HNMe2 adsorbed on GaN(10-10), with one NH2 on each top Ga and one H on each top N (molecular adsorption, coverage 1.01 nm⁻²) was studied in r2SCAN+rVV10, where its deformation energy of the surface equals 0.06 eV, its deformation energy of the adsorbate equals 0.01 eV, its interaction energy of the deformed adsorbate and surface equals -0.64 eV and its nonlocal dispersion term of the adsorption energy equals -0.23 eV.

Within r²SCAN, an O atom (bonded to 3 In and 1 Ga; 3.98 Å from the defect) at an O vacancy with one H 3.9 Å away (charge -1; as H on metal; the missing O was bonded to 2 Ga and 1 Zn; the metals nearest to the vacant site are Ga at 1.3 Å, Ga at 2.1 Å, In at 2.1 Å, Ga at 3.3 Å and Ga at 3.4 Å) in amorphous InGaZnO_x (In/Ga/Zn molar ratio 1/2/1) (remark: such values missed their lab check; a learned potential made the glass; metals trap two of the electrons, and in HSE06 such forms are almost never as stable as charge +1) is found to have a quadrupole coupling C_Q of ¹⁷O of 2.02 MHz and a field-gradient asymmetry η of 0.69.

Within transition-state theory on RPBE with r2SCAN+rVV10's prefactor, an individual Pt atom on the (100) surface of Ir (remark: the same calculation in r2SCAN+rVV10 missed its lab check on barriers) is found to have a rate per path of hopping in the easiest direction (25 °C) of 0.0015 s⁻¹, a rate per path of hopping in the easiest direction (100 °C) of 1.7 s⁻¹, a rate per path of hopping in the easiest direction (250 °C) of 5000 s⁻¹ and a rate per path of hopping in the easiest direction (400 °C) of 410000 s⁻¹.

a Si vacancy near the nitrided SiO2/4H-SiC interfaces on both polar faces (3.2 Å into the 4H-SiC from interface 1, the Si face, (0001), of 4H-SiC against nitrided SiO2, at a site bonded to 4 C) was studied in TASK (remark: one site in one model; a metastable level in HSE06; the defect moves or rebonds away from this site; a broken-symmetry spin state; the same calculation in HSE06 missed its lab check), where its transition level above valence band of 4H-SiC (0/-1) equals 1.09 eV.

Within PBEsol on HSE06 geometries, La on Hf's site next to Sc on Hf's site in HfZrO4 (space group Pc) (polar orthorhombic phase, Hf and Zr in alternate (001) planes, charge -1, spin 1/2, about C1 symmetry, nucleus: Zr with 7 O at 2.02 to 2.29 Å, 2.09 Å from the atom with the most spin) (remark: this charge is never the stable one) is found to have a quadrupole coupling eQVzz/h of ⁹¹Zr of -13.6 MHz and a net spin on the atom (in its Voronoi cell) of -0.009 electrons.

Within HSE06, N on Ge's site next to a vacancy of Ge in diamond-cubic Ge (space group Fd-3m) (at the measured lattice, charge -2, spin 1/2, about Cs symmetry) (remark: probably depends on the cell's size; sensitive to the k-mesh) is found to have a net spin on all the Ge atoms of 1.00 electrons and a net spin on all the N atoms of 0.00 electrons.

Within RPBE on r2SCAN geometries, the recoil ejection of TiO from the surface of clean TiN(100) after replacing N with 2 O at 11.2 nm⁻² (outward-normal kick to the whole TiO group incl. shared ligands, 4 Ti-O and 2 O-Ti bonds to the surface, Ti 0.44 Å below the highest atom, 0.71 nm² cell, 0 K) (remark: not checked against measurements) is found to have a frozen-atom removal energy (to take neutral TiO far away with every atom frozen) of 9.40 eV.

the reaction Al(N(CH3)2)(Cp)* → Al(N(CH3)2)* + (Cp)* on Al-terminated D023-ZrAl3(110) was studied in harmonic transition-state theory on RPBE//rev-vdW-DF2, where its log10 of the forward rate constant in s⁻¹ (200 °C) equals 7.8, its log10 of the forward rate constant in s⁻¹ (300 °C) equals 8.7, its log10 of the forward rate constant in s⁻¹ (400 °C) equals 9.4 and its log10 of the backward rate constant in s⁻¹ (300 °C, per site at unit coverages) equals 10.9.

Within PBEsol on HSE06 geometries, an N vacancy with added Cl (charge 0; 1.9 Å into the amorphous SiO2 from the interface; nearest its centre are Cl at 0.0 Å, Si at 2.1 Å and Si at 2.2 Å) in a stack of SiO2/Si3N4 (remark: atoms' shifts narrowly missed their lab check; one small model of the interface; atoms move off their sites) is found to have an initial-state O 1s binding-energy shift caused by the defect (one atom 3.5 Å from the defect's centre) of 0.45 eV, an initial-state Si 2p binding-energy shift caused by the defect (one atom 3.5 Å from the defect's centre, the lower in value of 2 sorts there) of -0.28 eV, an initial-state Si 2p binding-energy shift caused by the defect (one atom 3.5 Å from the defect's centre, the higher in value of 2 sorts there) of 0.35 eV and an initial-state Si 2p binding-energy shift caused by the defect (one atom 3.6 Å from the defect's centre) of 0.39 eV.

W substituting for Ni at the (101) twin boundary in MnP-type NiSi (1.98 solute atoms per nm²) was studied in PBEsol + Landauer transport (remark: the same calculation in r2SCAN missed its lab check on pure metals' clean boundaries; a lower structure may exist; may not be converged), where its specific resistance added to the clean boundary's equals 1.22 fΩ m², its specific resistance equals 2.83 fΩ m², its mean electron reflection probability equals 64.2 % and its Landauer conductance per area equals 0.2268 ×10¹⁵ S/m².

Bi on Ta's site in ferroelectric LiTaO3 (space group R3c) was studied in r²SCAN (remark: this charge state isn't settled), where its distance from the Bi atom to its nearest neighbour, O (charge +2) equals 2.04 Å, its displacement of the Bi atom from the lattice site (charge +2) equals 0.15 Å, its distance from the Bi atom to its nearest neighbour, O (charge +1) equals 2.04 Å and its displacement of the Bi atom from the lattice site (charge +1) equals 0.12 Å.

Within RPBE//r2SCAN+rVV10, the reaction O(surface) + 2 HF(g) → 2 F(surface) + H2O(g) on F-substituted SrO-terminated tetragonal SrTiO3(001), initially bare, with 0.8 O per nm² each swapped for 2 F (periodic surface cell, 1.21 nm² in area) (remark: not checked against measurements) is found to have a mean reaction energy (from zero up to this coverage) of -2.59 eV.

Within rev-vdW-DF2 on r2SCAN+rVV10 geometries, the reaction Si-Si + HCl → Si-Cl + H-Si of one molecule with one Si-Si bond in SiOₓ glass (x = 1.75, simulated as Si40O70) (attack on Si bonded to 3 O and 1 Si at one representative 2.38 Å bond, displacing Si bonded to 3 O and 1 Si at 107°, 108° and 118° to the breaking bond) (remark: barely checked against measurements; the glass is a bond-switching model; other bonds change too; probably about 0.2 eV too low, to judge by coupled cluster on molecules) is found to have a transition-state energy (relative to the free gas and the empty glass) of 1.59 eV and an activation barrier (from the molecule's lowest state beside the bond) of 1.60 eV.

Within r2SCAN ΔSCF, the O atom (of those within 4 Å) whose 1s level changes most at an O vacancy (charge +2) in amorphous oxide of In and Zn in the atomic ratio 1:3 (remark: not checked against measurements; a learned potential made the glass; some sites include a lasting rearrangement of the glass) is found to have a scatter (1σ) of the core-level O 1s binding-energy shift (over 34 sites) of 0.37 eV.

Within r²SCAN, one monolayer of Ge2STe in the SnS structure type, oriented with Ge,S above and Ge,Te below (polar distortion along zigzag, clamped to the polar-phase lattice constants) (remark: not checked against measurements; the gap closes away from the polar form, so it's sensitive to the k-mesh) is found to have an energy relative to the polar form of 603.03 meV per 4-atom cell.

An F atom (bonded to 2 In of the surface) of reacted HF (split into F (on In) and H (on O)) on bare bixbyite In2O3(111) (coverage 0.56 per nm²) was studied in r2SCAN+rVV10 (remark: other products may be lower), where its shortest bond length F-In (to the surface) equals 2.22 Å, its longest bond length F-In (to the surface) equals 2.29 Å and its height above the adsorbate-free surface's top heavy atom equals 0.3 Å.

the aqueous cleavage of the Si-P bond of SiH2(OH)-PH2 (a cluster model of phosphorus-doped silicon) by water (helped by H3PO4) (explicit solvation by 3 further H2O, 1 mol dm⁻³ etchant, by an associative mechanism) was studied in ωB97M-V/C-PCM//B3LYP-D4 (remark: this method missed its lab check; the change with temperature is unreliable), where its log10 of the Eyring rate per bond in s⁻¹ (80 °C, 1 mol/L of etchant) equals -1.0 and its log10 of the Eyring rate per bond in s⁻¹ (160 °C, 1 mol/L of etchant) equals -0.2.

the gas-phase protolysis Ta(CH3)Cl2I2 + HI → TaCl2I3 + CH4 was studied in PBE0-D3(BJ)//ωB97X-D3(BJ) (remark: the same calculation in ωB97M-V missed its lab check on activation energies), where its activation enthalpy at 298 K (from separated reactants, singlet path) equals 22.6 kJ/mol.

Within RPBE//r2SCAN+rVV10, the reaction NH3(g) → N(surface) + 3/2 H2(g) on N adsorbed on clean Al(100), coverage 0.8 nm⁻² (periodic surface cell, 1.27 nm² in area) (remark: r2SCAN+rVV10 missed its lab check; a rebuilt layer, which a real surface needn't reach) is found to have a mean reaction energy (from zero up to this coverage) of 0.34 eV.

Within ωB97M-V/C-PCM//B3LYP-D4, Si nitride Si-N scission by HF (SiF3-NHSi(NH2)3 cluster, aqueous phase) (explicit solvation by 3 further H2O, 1 mol dm⁻³ etchant, by an associative mechanism) (remark: this method missed its lab check) is found to have a Gibbs energy of the third intermediate relative to the separated reactants (adduct, 25 °C) of -60.0 kJ/mol, a Gibbs energy of the fourth transition state relative to the separated reactants (Si-N breaks, 25 °C) of -54.6 kJ/mol and a Gibbs energy of the product complex relative to the separated reactants (25 °C) of -63.0 kJ/mol.

Within r²SCAN, ZnTe (F-43m) with Sb on 3.12% of the Te sites (5.6×10²⁰ cm⁻³) (periodic array of neutral dopants, at the undoped r2SCAN+rVV10 lattice, no spin-orbit coupling) (remark: not checked against measurements) is found to have a dopant scattering potential for holes (rms matrix element times cell volume, between states 0.52 Å⁻¹ apart and 0.21 eV from the band edge) of 120 eV Å³.

An O atom (neighbours Ga at 1.85 Å (which has 4 O), Ga at 1.85 Å (4 O), Zn at 1.99 Å (5 O)) in amorphous oxide of Ga and Zn in the atomic ratio 5:1 (quenched, defect-free, sample ID 6) was studied in HSE06 ΔSCF on r2SCAN geometries (remark: not checked against measurements; a learned potential made the glass), where its core-level O 1s binding-energy shift (relative to its element's mean in the defect-free film) equals 0.01 eV.

Within r2SCAN+rVV10, a single Mg adatom at a B step (with a triangular microfacet) of Cu(111) (remark: this method missed its lab check on barriers) is found to have a hopping barrier on the upper terrace of 0.023 eV, a hopping barrier along the step's foot of 0.172 eV, a barrier for descending the step by a hop, from its upper edge of 0.447 eV, a Ehrlich-Schwoebel barrier by a hop (descent saddle less terrace saddle) of 0.449 eV, a barrier for descending the step by exchange, from its upper edge of 0.308 eV and a Ehrlich-Schwoebel barrier by exchange (descent saddle less terrace saddle) of 0.311 eV.

Al(C2H5)3I* dissociating to Al(C2H5)3* + I* on Al/Cu-terminated η2-CuAl(001) (b < c < a) was studied in r2SCAN+rVV10//rev-vdW-DF2 (remark: this method puts whole depositions too far uphill), where its reaction energy (each species adsorbed separately) equals -0.38 eV.